Formula	Space group	Theory	Remark	B$_{0}$ [GPa]
In3AlGa2N6	Cm	PET-MAD-S 1.6+D3(BJ) (machine-learned potential)	-	169
Ca2SnPBr3	P4/mmm	MACE-MPA-0 (machine-learned potential)	-	32
monoclinic La$_{2}$GeI$_{2}$	C2/m, no. 12	r²SCAN+rVV10	-	24
monoclinic Hf$_{2}$ZrTi$_{3}$NiAl$_{2}$	Pm, no. 6	SevenNet-0 (machine-learned potential)	-	102
monoclinic AgAlSSe	Cc, no. 9	DFT (PBE)	-	57
tetragonal BaAgNiP$_{2}$	I$\bar{4}$m2, no. 119	MACE-MPA-0 (machine-learned potential)	doubtful: it relaxed to a cell whose proportions differ from the given one's by over 8%	63
trigonal zinc silicon nitride	P3m1, no. 156	PET-OMat-S (machine-learned potential)	-	162
rhombohedral In$_{2}$AlGaS$_{6}$	R3, no. 146	DFT (PBEsol)	-	85